Computed values

Q: What does r²SCAN give for rhombohedral RBBF (RbBe₂(BO₃)F₂) [R3̄c, #167] (300 K)?
A: The κ_lat (a axis) is 4.7 W/m-K, the κ_lat (b axis) is 4.7 W/m-K and the c-axis lattice thermal conductivity is 1.2 W/m-K.

Q: What does r²SCAN give for weberite-type TaSm₃O₇ [C222₁, #20]?
A: The vibrational Helmholtz free energy at 50 K is 59 meV/atom, the vibrational Helmholtz free energy at 100 K is 57 meV/atom, the vibrational Helmholtz free energy at 200 K is 45 meV/atom, the vibrational Helmholtz free energy at 298 K is 26 meV/atom, the vibrational Helmholtz free energy at 600 K is -71 meV/atom and the vibrational Helmholtz free energy at 1000 K is -255 meV/atom.